Computed values

## Al₂GeTe (space group I-42d)
derived from first-order quasi-harmonic phonons in HSE06 (with r2SCAN's k-mesh correction) results
HSE06 thermoelastic relaxation strength Δ at room temperature: 3.70 parts per thousand